Computed values

Ge3Te2Se in P3m1
functional: r2SCAN and r2SCAN+rVV10
ε_inf: 33.5
vibrational part of the static dielectric constant: 54.0
optical refractive index: 5.79
optical birefringence: 0.654
R (below E_g): 0.498
electronic polarizability α_e: 33.6 Å³ per formula unit

Ti(AsO4)F in C2/c
functional: r2SCAN
ε_inf: 3.92
vibrational part of the static dielectric constant: 15.0
optical refractive index: 1.98
optical birefringence: 0.223
R (below E_g): 0.108
electronic polarizability α_e: 10.6 Å³ per formula unit

NaGeTaO5 in C2/c
functional: r2SCAN
ε_inf: 3.70
vibrational part of the static dielectric constant: 33.9
optical refractive index: 1.92
optical birefringence: 0.150
R (below E_g): 0.100
electronic polarizability α_e: 11.6 Å³ per formula unit

1T-ZrS2 in P-3m1
functional: HSE06
ε_inf: 7.34
optical refractive index: 2.71
optical birefringence: 0.752
R (below E_g): 0.212
electronic polarizability α_e: 11.1 Å³ per formula unit
measured: electronic permittivity = 9.23 (in the basal plane, infrared reflectivity), refractive index = 1.74 (along c)

Sn2RbCl5 in I4/mcm
functional: r2SCAN and r2SCAN+rVV10
remark: has imaginary modes
ε_inf: 3.92
optical refractive index: 1.98
optical birefringence: 0.257
R (below E_g): 0.108
electronic polarizability α_e: 26.4 Å³ per formula unit
highest polar longitudinal optical phonon frequency: 264 cm^-1

Ag2MgF4 in Cmmm
functional: r2SCAN
ε_inf: 2.55
vibrational part of the static dielectric constant: 3.81
optical refractive index: 1.60
optical birefringence: 0.090
R (below E_g): 0.053
electronic polarizability α_e: 9.01 Å³ per formula unit

MnNa2P2O7 in P-1
functional: HSE06
ε_inf: 2.52
optical refractive index: 1.59
optical birefringence: 0.012
R (below E_g): 0.052
electronic polarizability α_e: 11.6 Å³ per formula unit

Li2VF6 in P42/mnm
functional: HSE06
ε_inf: 2.35
optical refractive index: 1.53
optical birefringence: 0.015
R (below E_g): 0.044
electronic polarizability α_e: 6.90 Å³ per formula unit

Ga2SbP in I-42d
functional: r2SCAN
ε_inf: 12.2
vibrational part of the static dielectric constant: 1.78
optical refractive index: 3.50
optical birefringence: 0.005
R (below E_g): 0.308
electronic polarizability α_e: 18.2 Å³ per formula unit

Mo2Tl3LiO8 in P63mc
functional: r2SCAN
ε_inf: 3.95
vibrational part of the static dielectric constant: 19.9
optical refractive index: 1.99
optical birefringence: 0.024
R (below E_g): 0.109
electronic polarizability α_e: 29.2 Å³ per formula unit

Ca2Mn2Si4O11(OH)4·2H2O in C2
functional: r2SCAN+U and HSE06
ε_inf: 2.79
vibrational part of the static dielectric constant: 4.39
optical refractive index: 1.67
optical birefringence: 0.068
R (below E_g): 0.063
electronic polarizability α_e: 30.1 Å³ per formula unit
measured: Ca2Mn2(Si4O11(OH)2)(OH)2(H2O)2 (ruizite): refractive index = 1.734 (at 589 nm, greatest principal value)

MgAg2GeS4 in I-4
functional: HSE06
ε_inf: 5.26
optical refractive index: 2.29
optical birefringence: 0.050
R (below E_g): 0.154
electronic polarizability α_e: 25.1 Å³ per formula unit